Simulation summary

pristine (111) facet of Al, ordered monolayer of the phosphonic acid C4H11O3P (R-PO(OH)2 → RPO3* + H2, R = butyl), 4.15 molecules per square nanometre, with 2 in the computational cell by rev-vdW-DF2 (remark: this kind of calculation missed its lab check) => monolayer height, measured from the uncoated surface's highest atom to the molecules' highest atom with H omitted 6.7 Å